First-principles data

α-LiSiNO (1 0 0) surface, 5.2 Å slab / PBEsol / calculated direct band gap 3.426 eV
AlNbO4 (aluminum orthoniobate) (Pbcn, #60), (0 1 0) facet, 16.9 Å slab / r2SCAN+rVV10 / calculated direct band gap 3.164 eV